| Compound | Case | Functional | Remark | Binding energy to a neighboring Ir vacancy (positive = attractive) [eV] | Hopping barrier to a neighbouring vacant Ir site [eV] |
|---|---|---|---|---|---|
| substitutional Rh on the Ir site in amorphous Ir₄₅Ta₅₅ | average over sites | r2SCAN meta-GGA | not checked against measurements; a learned potential made the glass; only 2 sites gave a value; sites were chosen for an easy hop of the host's atom | -0.06 | 0.90 |
| Ru on Ir's site in amorphous Ir45Ta55 | mean over sites | PBEsol on r2SCAN geometries | not checked against measurements; a learned potential made the glass; only 2 sites gave a value; sites were chosen for an easy hop of the host's atom | -0.06 | 1.02 |